formula	space group	case	method	remark	base-10 logarithm of the mass-action constant for pair formation at 100 °C (dilute solution, concentrations per host atom)	base-10 logarithm of the mass-action constant for pair formation at 400 °C (dilute solution, concentrations per host atom)
copper	Fm-3m	B-O pair (interstitial B and interstitial O), periodic simulation cell of 108 sites	DFT (r2SCAN)	not checked against measurements; the lone B has another site of nearly the same energy; only an order of magnitude, with no vibrational entropy	3.8	2.6
Al	Fm-3m	N-S pair (interstitial N and S off-centre on a vacant Al site), 108-site supercell	PBEsol on rescaled r2SCAN geometries	not checked against measurements; takes r2SCAN's k-mesh correction, which is too large for this functional; may include binding to the vacancy beside S; only an order of magnitude, with no vibrational entropy	5.2	3.0